First-principles data

N2O* → NO* + N* on Mo(110) precovered with 2.7 CH2CHCH2/nm², 1.12 nm² cell by RPBE//rev-vdW-DF2 (remark: not checked against measurements; an adsorbed state may be short-lived; it may split as it lands) → reaction energy with each species adsorbed separately -1.79 eV
α-cristobalite SiO2(101) with 4.9 single Si-OH groups per nm², reaction O-Ti(C5H5)(NMe2)2* + O3 → O-Ti(NMe2)2(C5H5O3)* (oxidant's insertion; following O-H* + TiCp(NMe2)3 → O-Ti(C5H5)(NMe2)2* + HNMe2; the grafted Ti is bonded to one O of the surface), 1.63 nm² cell by RPBE//r2SCAN+rVV10 (remark: not checked against measurements) → ΔE_rxn from the separated reactants to the product -0.17 eV, product energy referenced to the separated reactants, at the energetically preferred site found -0.50 eV
fluorinated β-Ga2O3(010) with 11.6 F/nm², ligand transfer F* + SiH2Cl2 → Cl* + SiH2FCl, which hands Cl to a top Ga atom (originally bonded to 3 F and 2 O), 1.37 nm² cell by RPBE//r2SCAN+rVV10 (remark: not checked against measurements; the ligand ends on another atom; the surface is metastable, as it has a lower form) → net reaction energy including product desorption, relative to the separated reactants -0.58 eV, product desorption energy -0.61 eV
the reaction SiFI2* → SiI2* + F* on Ni/Si-terminated NiSi(010) (axes b < a < c) by r2SCAN+rVV10//rev-vdW-DF2 (remark: not checked against measurements) → reaction energy with each species adsorbed separately -0.94 eV
the reaction SiHCl2* → SiHCl* + Cl* on Rh(100) by rev-vdW-DF2 (remark: not checked against measurements) → reaction energy with each species adsorbed separately -0.86 eV
the reaction H2* + Cl* → HCl* + H* on Al-terminated D023-ZrAl3(110) by optB88-vdW//rev-vdW-DF2 (remark: not checked against measurements) → reaction energy with each species adsorbed separately 1.39 eV
Si0.5Ge0.5(100)-(2×1) with its dimer atoms each bearing one F, etch step (*Si)SiF3 + *Ge-F → *Si + *Ge + SiF4(g) (SiF4 leaving, with a neighbour's F; once the site has reacted with 2 F2), at a site where one Si atom starts bonded to F at 1.56, F at 1.59, F at 1.60, Si at 2.34 Å, 1.22 nm² cell by r2SCAN+rVV10 (remark: not checked against measurements; one random arrangement of the alloy; the atom is taken from another neighbour than the equation's) → reaction energy to separated products at the most favorable site found 0.12 eV
reaction SiH3CH3* → CH3* + SiH3* on Si-terminated PtSi(011) (axes b < a < c) precovered with 3.8 CH2CHCH2 per nm², 1.58 nm² cell by RPBE//rev-vdW-DF2 (remark: not checked against measurements) → reaction energy with each species adsorbed separately -0.60 eV
otherwise clean InN(10-10), reaction NH2* → NH* + H* (decomposition of an adsorbed fragment; the group's H moves to a surface N atom that is three or more bonds from its site, and its N atom bonds to a surface In atom that is two bonds from its site) at two bonded surface atoms (In-NH2 and N-H), 1.61 nm² cell by RPBE//r2SCAN+rVV10 (remark: not checked against measurements; the surface rearranged as it relaxed) → E_rxn 0.16 eV
a-Si3N4 slab carrying 4.3 F and 4.3 NH per nm² of surface, etch step H(g) → H (on the site's neighbour N), with the surface's Si-N parted (the first reaction of H• near the Si-N back bond of (*N)2SiF2; once the site has reacted with 1 HF), near the site: one N that starts bonded to Si at 1.72, Si at 1.74 and Si at 1.77 Å, 1.16 nm² cell by r2SCAN+rVV10 (remark: not checked against measurements; its edge-sharing tetrahedra may be unusually reactive; one patch of a glass that a learned potential made; one site of one small amorphous model; the surface is metastable, as it has a lower form) → reaction energy ΔEr (product relative to isolated reactants) -0.27 eV
amorphous HfO2 with 6.7 OH per nm², etch step *Hf + *OH + HCl(g) → *Hf-Cl + H2O(g) (HCl turning OH into H2O), 1.19 nm² cell by ωB97M-V//r2SCAN+rVV10 (remark: not checked against measurements; one patch of a glass that a learned potential made) → net reaction energy including product desorption, relative to the separated reactants 0.64 eV, ΔE_rxn (separated reactants → separated products, most favourable site found) -0.71 eV, reaction energy before product desorption, relative to the separated reactants -0.55 eV
SiHCl3(ads) → SiHCl2(ads) + Cl(ads) on Mo3Si(110) (Si termination, Si precoverage 8.9 nm⁻²), 1.35 nm² cell by RPBE//rev-vdW-DF2 (remark: not checked against measurements) → reaction energy with each species adsorbed separately -0.82 eV
bare GaSb(110), etch step XeF2(g) → 2 F (each on 1 Ga) + Xe (near the surface, with no covalent bond to it) (XeF2 breaking its Xe-F bond), 1.58 nm² cell by HSE06-D3(BJ)//r2SCAN+rVV10 (remark: not checked against measurements) → reaction energy ΔEr (product relative to isolated reactants) -5.12 eV
COOH* → CO2* + H*, Al/Cu-terminated η2-CuAl(001), axes b < c < a by rev-vdW-DF2 (remark: not checked against measurements) → reaction energy with each species adsorbed separately -0.52 eV
elementary step cyclo[CH(SiI3)CHCHCHCH]* → cyclo[CH(SiI2)CHCHCHCH]* + I* on ZrSi2(021) with Si termination (lattice setting c < a < b) by RPBE//rev-vdW-DF2 (remark: not checked against measurements) → reaction energy with each species adsorbed separately -0.55 eV
HCN* dissociation to CN* + H* at the (111) surface of platinum by rev-vdW-DF2 (remark: not checked against measurements) → reaction energy with each species adsorbed separately 0.10 eV
elementary step SiCl3I* + * → SiCl3* + I* on Mo5Si3(110) with Si termination by RPBE//rev-vdW-DF2 (remark: not checked against measurements) → reaction energy with each species adsorbed separately -1.49 eV
the reaction Zn(C2H5)2* + WCl6* → Zn(C2H5)2Cl* + WCl5* on W(110) by optB88-vdW//rev-vdW-DF2 (remark: this method puts whole depositions too far uphill; a bond is so stretched that an adsorbate may be little more than its pieces) → reaction energy with each species adsorbed separately -2.18 eV
dissociation of adsorbed H2 into 2 adsorbed H on Al-terminated Al3Ta(110) precovered with I at 2.9 atoms/nm², 1.4 nm² cell by r2SCAN+rVV10//rev-vdW-DF2 (remark: not checked against measurements) → reaction energy with each species adsorbed separately -0.63 eV
amorphous InGaZnO4 network, reaction Ga-O + NH3 → Ga-NH2 + H-O of one molecule with one Ga-O bond, mean over 3 typical bonds by rev-vdW-DF2 on r2SCAN+rVV10 geometries (remark: the same calculation in r2SCAN+rVV10 missed its lab check on reaction energies; a learned potential made the glass; the search is unsure in glasses with a metal; at some sites the attacked bond doesn't fully break; at some sites it includes a lasting rearrangement of the glass) → reaction energy ΔE referenced to the isolated molecule and the bare glass, negative if favorable 2.03 eV
otherwise adsorbate-free GaN(10-10) surface, reaction SiH3* → SiH2* + H* (decomposition of an adsorbed fragment; the group's H moves to a surface Ga atom that is three or more bonds from its site, and its Si atom bonds to a surface N atom that is two bonds from its site) at two bonded surface atoms (Ga-H and N-SiH3), 1.32 nm² cell by HSE06-D3(BJ)//r2SCAN+rVV10 (remark: not checked against measurements) → E_rxn 0.64 eV, ΔEr to the product at the lowest-energy site found -0.55 eV
bare α-Al2O3(0001), reaction SiH2(NHtBu)2 → SiH2(NHtBu)* + NHtBu* (dissociative adsorption), 1.37 nm² cell by RPBE//r2SCAN+rVV10 (remark: not checked against measurements; other bonds change too) → ΔE_rxn (separated reactants → product) -1.58 eV
the reaction COH* → CO* + H* on Si/Ti-terminated Ti5Si3(0001) by r2SCAN+rVV10//rev-vdW-DF2 (remark: not checked against measurements; run without spin, with rev-vdW-DF2's change with spin added; the program warned about an electronic state) → reaction energy with each species adsorbed separately -2.13 eV
bare GaAs(110), etch step (*AsCl)(*Cl)GaCl2 → the surface without it + GaCl3(g) (GaCl3 leaving; once the site has reacted with 3 Cl2), 1.35 nm² cell by rev-vdW-DF2//r2SCAN+rVV10 (remark: not checked against measurements) → ΔE_rxn (to separated products) 0.92 eV